Simulation summary

vdW-DF2 run on MgLaSn2 [I-42m] finished: density of states within about 0.4 eV of the Fermi level = 0.344 states/eV per atom
HSE06 run on LaAg8Cu4 [C2/m] finished: density of states within about 0.4 eV of the Fermi level = 0.298 states/eV per atom
HSE06 run on Sc5Sb3S [P-31m], Cl substituting for S (Cl_{S}), 1/6 substitution finished: density of states within about 0.4 eV of the Fermi level = 0.515 states/eV per atom
HSE06 run on Pt2Cu3 [P4_2/m] finished: density of states within about 0.4 eV of the Fermi level = 0.358 states/eV per atom